DFT results

BaMg₂P₂ (I4/mmm) by PET-OMAD-S (machine-learned potential) -> B_0 46 GPa
LaCu₂Ga₃ (P6/mmm) by MACE-MPA-0 (machine-learned potential) -> volume per atom 17.7 Å³ per atom